First-principles data

We ran BEEF-vdW on Si₂CGe (Pmn2₁, No. 31) (+2.4% uniaxial deformation along [010], cell otherwise fixed) and found that its calculated band gap is 0.0 eV. We ran HSE06 on ordered AlP₀.₅As₀.₅ (P-4m2, No. 115) ((110)-plane biaxial strain: -3%, cell clamped out of plane) and found that its calculated band gap is 1.9 eV. When 2H-CuAlO2 (P63/mmc) (-3.6% biaxial strain in the (11-20) plane) is calculated with PBEsol+DMFT, the calculated band gap is 4.4 eV. We ran r²SCAN+D3(BJ) on spinel cadmium aluminate and found that its calculated band gap is 3.5 eV.